Simulation summary

MnCo3Ga4 (space group P4/mmm) | rVV10 | E_form -0.2 eV/atom
KTlH2I4 (space group I422) | DFT (LDA) | E_form -0.8 eV/atom
Ta2Ge (space group I4/mcm) | MACE-MPA-0 (machine-learned potential) | E_form -0.3 eV/atom
KRbS (space group P42/mmc) | PBEsol+D3 | E_form -1.3 eV/atom
AgC2S2O6F6 (space group P-1) | HSE06+D3(BJ) | E_form -1.3 eV/atom
Ru4CuPtAl6 (space group C2/m) | DFT (r2SCAN) | E_form -0.8 eV/atom
NiCoSe2 (space group R-3m) | MS-PBEl | E_form 0.0 eV/atom
In2BNP2 (space group Cm) | hybrid DFT (HSE06) (remark: doubtful: it includes the strain energy of another functional's geometry) | E_form -0.1 eV/atom
AuInSn (space group P42/mmc) | r2SCAN+D3(BJ)+SOC | E_form -0.2 eV/atom
CaTlO6I (space group P312) | DFT (PBEsol) | E_form -1.2 eV/atom
CaAl3Ge (space group Cm) | DFT (r2SCAN) | E_form -0.3 eV/atom
InB3P4 (space group P-4m2) | DFT (r2SCAN) | E_form -0.2 eV/atom